First-principles data

At the GW (G₀W₀@r²SCAN) level, KB5C (space group P4/nmm) shows a computed band gap of 2.1 eV.

According to HSE06, Mg2GaSbN4 (space group Pc) has a computed band gap of 2.9 eV.

According to HSE06, LaYO₃ (space group Ibca, #73) has a computed band gap of 5.2 eV.

At the r²SCAN+rVV10 level, Na₂Sc₃Te₄ (space group P3̄m1, #164) shows a computed band gap of 0.0 eV.